formula; symmetry; case; theory; remark; diffusion activation energy at the equilibrium vacancy concentration under Ir-rich conditions [eV]; diffusion activation energy at the equilibrium vacancy concentration under O-rich conditions [eV]
tetragonal IrO2; P4_2/mnm; vacancy-mediated Hf diffusion, Ir sublattice, paired with V_Ir, rich limits at the elemental references or the onset of spontaneous vacancy formation, other compounds not considered; optB86b-vdW on r2SCAN geometries; "the same calculation in r2SCAN missed its lab check; a structure wasn't relaxed in its final electronic state; diffusion in real samples may be far faster"; 7.58; 4.74